Simulation summary

When Au-site Cu (Cu(Au)) in AuCo2Sc5 (Fmmm, no. 69) (1 of 4 replaced) is calculated with r2SCAN, the substitution energy is 1.67 eV.

We ran r2SCAN on Mo-site Cu (Cu(Mo)) in Al5Mo (P6322, no. 182) (1 of 8 replaced) (remark: doubtful) and found that its substitution energy is 2.23 eV.